First-principles data

According to DFT-PBE, Hf2ZrSi3N8 [P1] (remark: doubtful: it includes the strain energy of another functional's geometry) has an energy relative to the composition-weighted average of Zr$_{3}$Si$_{3}$N$_{8}$ and Hf$_{3}$Si$_{3}$N$_{8}$ in their R3 forms of -0.106 meV per atom.